r2SCAN meta-GGA predicts that 19H-carborundum (remark: signs depend on the cell's orientation) has an ionic contribution to the Pockels coefficient r51 of -0.24 pm/V. r2SCAN + SOC predicts that AgBaBiSe₃ (P2₁/m, #11) (remark: The undoped crystal's own electrons and holes change the coefficient by 10 μV/K or more up to 10¹⁸ per cm³ at 600 K and up to 10¹⁹ at 900 K, and the second set's often at heavier doping and lower temperature too. Those values, of which some even have their sign reversed, hang on the gap, and on giving electrons and holes the same relaxation time. r2SCAN usually makes a gap too narrow. HSE06 gives these bands a gap of 1.00 eV) has a Seebeck coefficient S of the undoped material at 300 K of -635 uV/K. r2SCAN meta-GGA gives Au₂Ca₃Sn (P4/mmm, #123) an EFG V_zz (Au) of 7.99 ×10²¹ V/m², an asymmetry parameter of the electric field gradient at Au of 0.00, an unsigned quadrupole coupling constant (QCC) of Au of 106 MHz and a highest NQR transition frequency for Au of 52.8 MHz. r2SCAN + SOC gives As₃Ni₄S₄Se (R3, #146) a magnetic anisotropy energy density of 0.042 MJ/m³ and a MCA energy of 0.016 meV per magnetic atom. r2SCAN+rVV10 with HSE06 band edges predicts that single-layer PbI₂ on a Pd (111) electrode (remark: the sheet didn't stay whole; this method failed a lab check: a barrier's change between two contacts, against spectra) has an n-type barrier height of 0.67 eV. r2SCAN + SOC predicts that NiPt₅ (C2/m, #12) has a μ_orb of Ni (spins ∥ [0.79 0 1]) of 0.009 μ_B and a μ_orb of Ni (spins ∥ b) of 0.011 μ_B. HSE06 + SOC predicts that AlP₁₋ₓSbₓ (x = 0.5625)/GaAs (substrate: GaAs(001)) (remark: the electron barrier from the first layer into the second and hole barrier from the first layer into the second missed their lab checks) has an electron barrier from AlP₀.₄₃₇₅Sb₀.₅₆₂₅ into GaAs of 0.075 eV and a hole barrier from AlP₀.₄₃₇₅Sb₀.₅₆₂₅ into GaAs of 0.153 eV. r2SCAN meta-GGA predicts that Ba₂Ca₂Sr₇ (C2/m, #12) has a N(E_F) of 0.62 per eV per atom and a Sommerfeld parameter γ from the bare DOS at E_F of 15.9 mJ/(mol K²). r2SCAN+U predicts that AgEu (Pnma, #62) has a T_CW of 90 K. r2SCAN meta-GGA predicts that AuCu₁₄Ni (Amm2, #38) has an EFG V_zz (Au) of -8.70 ×10²¹ V/m², an asymmetry parameter of the electric field gradient at Au of 0.47, an unsigned quadrupole coupling constant (QCC) of Au of 115 MHz and a highest NQR transition frequency for Au of 59.6 MHz. HSE06 hybrid DFT predicts that Cu₃GeO₄ (Pmn2₁, #31) has a calculated energy gap of 0.6 eV. HSE06 hybrid DFT gives CoO₆RuTi (P3̄1c, #163) a largest magnitude of the magnetisation integrated over one Co-centred atomic sphere of 3.19 μ_B and a largest magnitude of the magnetisation integrated over one Ru-centred atomic sphere of 1.72 μ_B.